First-principles data

orthorhombic BaSr₂Al₂Si₂ in No. 71 by r2SCAN meta-GGA → formation energy -0.5 eV per atom
trigonal LaAl₂Ge₂ in No. 164 by GGA-PBE → formation energy -0.5 eV per atom
orthorhombic Ir₆Sn₄GeB₂ in No. 38 by r2SCAN meta-GGA → formation energy -0.3 eV per atom
AcSBr in R-3m, no spin by r2SCAN+rVV10 → formation energy -2.4 eV per atom